First-principles data

PBEsol predicts that Sr3Mg2Cu2As4 in P-3m1, trigonal has a bulk modulus B0 of 58 GPa.